monoclinic HfO2 (space group P21/c), interstitial Ir, net spin 1 μB at charge 0 and 0 μB at charge -1, in a metastable form at charge -1 | HISS (remark: one charge is never the lowest (negative U); the host also self-traps holes; such values missed their lab check) | vertical transition energy for radiative hole capture, initial charge state -1 3.39 eV | E_opt (vertical), hole photoionization to the valence band from charge 0 6.28 eV